Within PBEsol on HSE06 geometries, the S-vacancy pair (SN–VN) in gallium nitride (charge +1, spin 1/2, about C1 symmetry, nucleus: Ga with 2 N at 1.95 Å, 1 S at 2.34 Å and 1 Ga at 2.62 Å, 3.16 Å from the atom with the most spin) (remark: the isotropic part lacks core polarization) is found to have a ⁶⁹Ga isotropic hyperfine coupling of 900 MHz and a dipolar hyperfine coupling T(⁶⁹Ga) (A∥ = A_iso + 2T) of 32.9 MHz.